When Ca₃Ag₄I₁₀ (space group P1̄) is calculated with DFT (r2SCAN), the energy above competing phases is 26 meV/atom.
We ran r²SCAN with independent particles and HSE06's gap on K6LiCu3Si2As6 (space group R32) and found that its electronic permittivity by independent particles is 8.85, its limiting solar efficiency of a film 500 nm thick is 16.2 % and its absorption coefficient at 589 nm is 21.43 per μm.
We ran Meep, on r²SCAN with the gap of HSE06 on AgSi₂As₃ (space group Cmc2₁) and found that its wire-grid extinction ratio at 365 nm is 44.2 dB and its wire-grid transmittance at 365 nm is 60 %.
When KYMg₄Se₆ (space group P3̄m1) is calculated with hybrid DFT (HSE06), the calculated band gap is 3.0 eV.
We ran DFT (r2SCAN) on V₃Co₂SiN (space group Fd3̄m) and found that its magnetic moment is 0.4 μB/atom.
We ran r²SCAN+rVV10 on Mo2Te3Se (space group P63/mmc) (temperature: 300) and found that its lattice thermal conductivity in its best direction at 300 K by the Boltzmann equation in r2SCAN is 22.23 W/(m K), its mean lattice thermal conductivity with one isotope of each element at 300 K by the Boltzmann equation in r2SCAN is 16.14 W/(m K), its share of the heat-carrying phonons' scattering that is by four-phonon collisions at 300 K by the Boltzmann equation in r2SCAN is 2.8 %, its free path beyond which half of the heat is carried at 300 K by the Boltzmann equation in r2SCAN is 145.6 nm, its lattice thermal conductivity along a at 300 K by the Boltzmann equation in r2SCAN is 22.23 W/(m K) and its lattice thermal conductivity along b at 300 K by the Boltzmann equation in r2SCAN is 22.23 W/(m K).
When the (111) face of Hf₂ZrMoO (space group P4/mmm) is calculated with DFT-PBEsol, the surface energy is 2.2 J/m2.
We ran r²SCAN+rVV10 on Fe₂RuS₆ (space group P3̄) and found that its bulk modulus is 169 GPa.
When Ti2NbB6 (space group P6/mmm) is calculated with DFT (r2SCAN), the shear modulus is 253 GPa and the Young's modulus is 581 GPa.
We ran DFT (r2SCAN) on Mg₅Al₆O₁₄ (space group C2/m) and found that its bulk modulus is 178 GPa.
We ran r²SCAN+rVV10 on Sb2Te (space group P-3m1) and found that its mean ε2 of the transitions between bands from 800 to 2500 nm is 17.9, its mean absorption of a small sphere in water from 700 to 1350 nm is 2.7 μm² per μm³ and its mean absorption of a small sphere in water from 400 to 700 nm is 8.1 μm² per μm³.
When the (11-20) surface of InAl3Sb4 (space group P3m1) is calculated with r²SCAN+rVV10, the surface energy is 0.6 J/m2.
When Mg₄Pd₃Cu (space group Im3̄m) is calculated with DFT (r2SCAN), the shear modulus is 32 GPa and the Young's modulus is 86 GPa.
When NiO2 (space group Pbcn) is calculated with r²SCAN+U+rVV10, the largest atomic moment is 0.80 μB, the magnetisation is 0.00 T, the size of the spin polarisation at Fermi level is 100 % and the lead of parallel spins over the best other order is 77.8 meV per magnetic atom.
When Dy₂ScAlTeSe₅ (space group Cm) is calculated with hybrid DFT (HSE06) (remark: 4f levels left out), the calculated band gap is 0.7 eV.
When MoZn₇ (space group Fm3̄m) is calculated with DFT (r2SCAN), the resistivity at 300 K is 17 μΩ cm.